According to DFT-HSE06, interstitial O in diamond cubic Si in Fd-3m (remark: shallow levels aren't counted) has an energetically favoured charge state throughout the gap of 0 e.